[DFT-HSE06] interstitial H near the GeO₂/Ge(001) interface, bonded to 2 Ge (charge +1) or 1 Ge (charge -1), 6.3 Å into Ge from interface 1 (remark: one site in one model; a metastable level; this method missed its lab check): thermodynamic transition level ε(+1/0) relative to the Ge valence band maximum = 0.52 eV, (+1/0) charge transition level below the CBM of Ge = 0.14 eV, Fermi level above the amorphous GeO₂ VBM at which charge states +1 and 0 have equal formation energy = 4.05 eV, (+1/0) charge transition level below the CBM of amorphous GeO₂ = 1.14 eV